DFT results

rhombohedral MnGeSe<sub>3</sub> (space group R3)
functional: PBE
remark: not the ground state
density of states within about 0.2 eV of the Fermi energy: 0.667 states/eV per atom
highest spin magnetic moment among all atomic sites: 3.105 μB